DFT results

At the HISS level, a nanosheet of RhTeBr (space group P3m1) (thickness 1 layer) (remark: doubtful) shows an IP of 6.6 eV.

At the TPSS level, VMo3N4 (space group P-6m2) shows a near-Fermi-level density of states (DOS, window half-width ≈ 0.4 eV) of 0.367 states/eV per atom.

At the r²SCAN level, Cu2P (space group P4/nmm) shows a near-Fermi-level density of states (DOS, window half-width ≈ 0.2 eV) of 0.312 states/eV per atom.

According to PBEsol, a slab model of the (010) surface of PdNi2P (thickness: approx. 8 Å, indexing: ordered cell, substitution: Rh for outermost Pd) has a near-Fermi-level density of states (DOS, window half-width ≈ 0.2 eV) of 0.733 states/eV per atom.

According to r2SCAN+rVV10, neutral interstitial tantalum in HfZrTaS6 (space group P312) (27-atom simulation cell, with respect to the elemental phases) (remark: doubtful: it includes the strain energy of another functional's geometry) has a ΔEf of -0.4 eV.

According to PBEsol, the (110) face of MnCo4 (space group I4/m) (11.6 Å thick) (remark: doubtful) has a net magnetization of 1.2 μB per atom.

According to r²SCAN, a neutral Sb vacancy in Ga4PAs2Sb (space group Amm2) (32-atom cell) has a net magnetic moment of the simulation cell (spin only) of 0.950 Bohr magnetons.

According to r²SCAN, a slab model of the (010) surface of Co5Pt6Cu (film thickness ca. 11 Å, Miller indices {110} in the underlying tetragonal lattice, Fe substitution at the outermost Co positions) has a net magnetization of 1.3 μB per atom.

According to r²SCAN, Zn substituting for Pd in ZrPdSi (space group Pnma) (1 in 8) has a substitution energy of 1.5 eV.

According to HSE06, a slab model of the (100) surface of ScRhPtIn (thickness of about 11 Å, with substitution of the outermost In by Cd) has a calculated bandgap energy of 0.0 eV.

At the r²SCAN level, CoCu (space group P3m1) shows a near-Fermi-level density of states (DOS, window half-width ≈ 0.4 eV) of 0.554 states/eV per atom, a spin polarization P close to the Fermi level of -51.55 % and a maximum site-projected spin moment of 1.860 Bohr magnetons.

According to GAM, Co substituting for Ge in alpha-PbO2-type GeO2 (space group Pbcn) (1 in 8) has a net magnetic moment of the simulation cell (spin only) of 5 Bohr magnetons and a maximum site-projected spin moment of 3.031 Bohr magnetons.

According to HSE06, the (10-10) face of Cs2SrMnBr6 (space group P-3m1) (20.0 Å thick) has an electron affinity χ of 1.6 eV.

According to r²SCAN, RhPt (space group P4/nmm) has a length of lattice vector a of 2.729 Å, a unit-cell parameter c of 7.793 Å, a D_calc of 17.05 g cm⁻³, a mean NN distance of 2.686 Å and a shortest interatomic distance of 2.642 Å.

According to HSEsol, LaYGa2 (space group I4/mmm) has a calculated bandgap energy of 0.0 eV.

At the HISS level, a slab model of the (10-10) surface of SrLa2Cu6 (thickness ≈ 13 Å, indexed as {11-20} in the underlying hexagonal cell, Ag substituted for the outermost Cu) shows a near-Fermi-level density of states (DOS, window half-width ≈ 0.2 eV) of 0.592 states/eV per atom.